First-principles data

Within r²SCAN, a Zn atom (bonded to 4 O at 1.91 to 2.02 Å) in a-InGaZnO (In:Ga:Zn = 2:2:1) (defect-free, melt-quenched sample 8) (remark: such values missed their lab check; a learned potential made the glass) is found to have a ⁶⁷Zn quadrupolar coupling constant C_Q of 17.4 MHz and an EFG asymmetry parameter η of 0.80. Within HSE06 on r2SCAN geometries, a Zn atom (with a share of the trapped electrons; neighbours O at 1.95, 2.01 and 2.03 Å; nearest metal In at 2.53 Å; 1.66 Å from the defect) at an O vacancy (charge 0; the missing O was bonded to 2 In and 2 Zn; nearest metals Zn at 1.7 Å, In at 2.2 Å, In at 2.6 Å, Zn at 3.0 Å and Ga at 3.1 Å) in a-InGaZnO (In:Ga:Zn = 1:1:2) (remark: such values missed their lab check; a learned potential made the glass; the sign means little, as η is near 1) is found to have a ⁶⁷Zn quadrupolar coupling constant C_Q of 10.7 MHz and an EFG asymmetry parameter η of 0.79.